Calculated properties

Compound	Symmetry	Method	Remark	Result
La3CuPbS7	P63	SevenNet-0 (machine-learned potential)	-	polycrystalline shear modulus in the Voigt-Reuss-Hill approximation 16.24 GPa; modulus of elasticity (Hill average) 43.13 GPa; single-crystal elastic constant C11 75.46 GPa; single-crystal elastic constant C12 31.68 GPa; single-crystal elastic constant C13 36.10 GPa; single-crystal elastic constant C33 39.76 GPa
Ba3GaAlSn2	Imm2	PET-MAD-S 1.6 (machine-learned potential)	-	polycrystalline shear modulus in the Voigt-Reuss-Hill approximation 19.49 GPa; modulus of elasticity (Hill average) 48.62 GPa; Poisson's ratio (Voigt–Reuss–Hill average) 0.248; polycrystalline longitudinal elastic wave velocity v_l 3.415 km/s; transverse elastic wave velocity in the polycrystal 1.978 km/s; Debye characteristic temperature from elastic data 198.8 K
ScTiRu6B	P42/mmc	SevenNet-0 (machine-learned potential)	-	polycrystalline shear modulus in the Voigt-Reuss-Hill approximation 29.66 GPa; modulus of elasticity (Hill average) 85.21 GPa; maximum zone-centre vibrational frequency of the computational cell 557.8 cm-1; relative energy E_rel (reference: F-43m ordering) -7.913 meV/atom; Poisson's ratio (Voigt–Reuss–Hill average) 0.437; polycrystalline longitudinal elastic wave velocity v_l 5.379 km/s
NiAgCuAl	Pmmm	EAM (force field)	doubtful: it relaxed to a cell whose proportions differ from the given one's by over 8%	polycrystalline shear modulus in the Voigt-Reuss-Hill approximation 35.51 GPa; modulus of elasticity (Hill average) 96.91 GPa; Poisson's ratio (Voigt–Reuss–Hill average) 0.365; polycrystalline longitudinal elastic wave velocity v_l 4.770 km/s; transverse elastic wave velocity in the polycrystal 2.202 km/s; Debye characteristic temperature from elastic data 302.3 K
TaRh2	Immm	PET-OMat-S (machine-learned potential)	-	polycrystalline shear modulus in the Voigt-Reuss-Hill approximation 72.85 GPa; modulus of elasticity (Hill average) 197.4 GPa; Poisson's ratio (Voigt–Reuss–Hill average) 0.355; polycrystalline longitudinal elastic wave velocity v_l 4.824 km/s; transverse elastic wave velocity in the polycrystal 2.288 km/s; Debye characteristic temperature from elastic data 308.1 K
Mg4In4Sn	Cm	PET-OMAD-S (machine-learned potential)	-	polycrystalline shear modulus in the Voigt-Reuss-Hill approximation 8.48 GPa; modulus of elasticity (Hill average) 23.83 GPa; Poisson's ratio (Voigt–Reuss–Hill average) 0.406; polycrystalline longitudinal elastic wave velocity v_l 3.161 km/s; transverse elastic wave velocity in the polycrystal 1.258 km/s; Debye characteristic temperature from elastic data 148.7 K
K5PtAgO2	P4/mmm	r²SCAN	-	polycrystalline shear modulus in the Voigt-Reuss-Hill approximation 13.08 GPa; modulus of elasticity (Hill average) 33.15 GPa; single-crystal elastic constant C11 49.53 GPa; single-crystal elastic constant C12 5.73 GPa; single-crystal elastic constant C13 8.60 GPa; single-crystal elastic constant C33 72.60 GPa
Ta5MoSi2	P-4m2	PET-OMat-S (machine-learned potential)	-	polycrystalline shear modulus in the Voigt-Reuss-Hill approximation 94.56 GPa; modulus of elasticity (Hill average) 244.9 GPa; single-crystal elastic constant C11 329.5 GPa; single-crystal elastic constant C12 135.6 GPa; single-crystal elastic constant C13 128.8 GPa; single-crystal elastic constant C33 348.4 GPa
Cd3Zn3S2Se4	Pm	PET-MAD-S 1.6 (machine-learned potential)	-	polycrystalline shear modulus in the Voigt-Reuss-Hill approximation 21.20 GPa; modulus of elasticity (Hill average) 56.55 GPa; Poisson's ratio (Voigt–Reuss–Hill average) 0.334; polycrystalline longitudinal elastic wave velocity v_l 4.059 km/s; transverse elastic wave velocity in the polycrystal 2.028 km/s; Debye characteristic temperature from elastic data 233.2 K
Li2PdAl	F-43m	PET-OMat-S (machine-learned potential)	-	polycrystalline shear modulus in the Voigt-Reuss-Hill approximation 28.93 GPa; modulus of elasticity (Hill average) 75.77 GPa; single-crystal elastic constant C11 86.21 GPa; single-crystal elastic constant C12 56.38 GPa; single-crystal elastic constant C44 44.98 GPa; Poisson's ratio (Voigt–Reuss–Hill average) 0.310
Co3Ni2	P4/mmm	EAM (force field)	-	polycrystalline shear modulus in the Voigt-Reuss-Hill approximation 71.16 GPa; modulus of elasticity (Hill average) 188.6 GPa; single-crystal elastic constant C11 303.7 GPa; single-crystal elastic constant C12 81.83 GPa; single-crystal elastic constant C13 154.1 GPa; single-crystal elastic constant C33 226.8 GPa
AlCoAg14	Cmmm	EAM (force field)	-	polycrystalline shear modulus in the Voigt-Reuss-Hill approximation 34.12 GPa; modulus of elasticity (Hill average) 92.51 GPa; Poisson's ratio (Voigt–Reuss–Hill average) 0.356; polycrystalline longitudinal elastic wave velocity v_l 3.915 km/s; transverse elastic wave velocity in the polycrystal 1.853 km/s; Debye characteristic temperature from elastic data 243.0 K
MgPbSnS3	P3m1	GGA-PBEsol	-	polycrystalline shear modulus in the Voigt-Reuss-Hill approximation 32.59 GPa; modulus of elasticity (Hill average) 83.84 GPa; single-crystal elastic constant C11 101.3 GPa; single-crystal elastic constant C12 41.32 GPa; single-crystal elastic constant C13 50.49 GPa; single-crystal elastic constant C33 102.5 GPa
Ni8Al	I4/mmm	MACE-MPA-0 (machine-learned potential)	-	polycrystalline shear modulus in the Voigt-Reuss-Hill approximation 82.23 GPa; modulus of elasticity (Hill average) 215.7 GPa; single-crystal elastic constant C11 333.7 GPa; single-crystal elastic constant C12 77.30 GPa; single-crystal elastic constant C13 160.8 GPa; single-crystal elastic constant C33 250.3 GPa
UCu2Ge2	P4/nmm	PET-OMat-S (machine-learned potential)	-	polycrystalline shear modulus in the Voigt-Reuss-Hill approximation 41.15 GPa; modulus of elasticity (Hill average) 109.2 GPa; single-crystal elastic constant C11 145.8 GPa; single-crystal elastic constant C12 76.38 GPa; single-crystal elastic constant C13 89.32 GPa; single-crystal elastic constant C33 142.3 GPa
TaNi7	C2/m	EAM (force field)	-	polycrystalline shear modulus in the Voigt-Reuss-Hill approximation 84.07 GPa; modulus of elasticity (Hill average) 220.5 GPa; Poisson's ratio (Voigt–Reuss–Hill average) 0.311; polycrystalline longitudinal elastic wave velocity v_l 5.340 km/s; transverse elastic wave velocity in the polycrystal 2.794 km/s; Debye characteristic temperature from elastic data 413.4 K